| formula | space group | case | theory | remark | result |
|---|---|---|---|---|---|
| WNbSe3Te | P3m1 | neutral V(W), 24-atom supercell | rSCAN | - | electronic density of states near the Fermi level (within about 0.4 eV) 0.586 states/eV per atom |
| Ga2Al3As5 | - | (100) film, about 8 Å thick ({110} on the underlying cubic axes), with Sb for the outermost As | DFT (PBE) | - | calculated minimum vertical band gap 0.593 eV |
| ordered Hf0.5Zr0.5S2 | P-3m1 | neutral V(Hf), 24-atom supercell at +1.5% (0001) epitaxial strain | PBE+D3(BJ) | - | calculated widest band gap in the vicinity of the Fermi level 0.849 eV; calculated HOMO-LUMO gap 0.849 eV |
| Pd3PAs | Pmm2 | - | PET-OMAD-S (machine-learned potential) | - | average volume per atom 17.7 Å³/atom |
| MoTeSe | - | ultrathin sheet | revPBE | doubtful: it includes the strain energy of another functional's geometry | alloy formation energy referenced to the corresponding MoTe2 and MoSe2 sheets -51.21 meV per atom |
| monoclinic hafnium dioxide(001) surface | P2_1/c | film 10.4 angstroms in thickness | DFT (PBEsol) | - | γ_surf 1.68 J/m² |
| ordered GeI1.25Br0.75 | - | ultrathin sheet | DFT (r2SCAN) | doubtful | IP 6.00 eV |
| Al3GaO6 | R-3 | - | DFT (PBEsol) | doubtful: it includes the strain energy of another functional's geometry | ΔE_mix vs. R-3 Al2O3 and R-3 Ga2O3 10.65 meV per atom |